DFT results

[r²SCAN] CsCaTaO4 (P4/nmm): density = 6.19 g/cm³, energy above competing phases = 48 meV/atom, cohesive energy = 6.11 eV/atom
[r²SCAN] NdPO4 (P6222): density = 4.26 g/cm³, energy above competing phases = 34 meV/atom [measured: NdPO4 (monazite, P21/c): density 5.43 g/cm³ (natural mineral, calculated from cell)]
[r²SCAN] B6As (R-3m): density = 3.59 g/cm³, energy above competing phases = -180 meV/atom, cohesive energy = 5.93 eV/atom [measured: density 3.59 g/cm³ (boron carbide type, rhombohedral, 300 K, pycnometric)]
[r²SCAN] TiNbCN (R3m): density = 6.64 g/cm³, energy above competing phases = 74 meV/atom, cohesive energy = 7.10 eV/atom, states at Fermi level = 0.33 per eV per atom
[r²SCAN] Ti3WRe (R3m): density = 10.72 g/cm³, cohesive energy = 6.13 eV/atom, states at Fermi level = 0.93 per eV per atom
[PBEsol] Zr3V2Si3 (P63/mcm): density = 5.94 g/cm³, states at Fermi level = 0.66 per eV per atom
[r²SCAN] KCuHfTeS2 (Cmcm): density = 5.16 g/cm³, energy above competing phases = 37 meV/atom, cohesive energy = 4.47 eV/atom
[r²SCAN] Cs2NaTlF6 (Fm-3m): density = 5.55 g/cm³, energy above competing phases = -37 meV/atom, cohesive energy = 3.67 eV/atom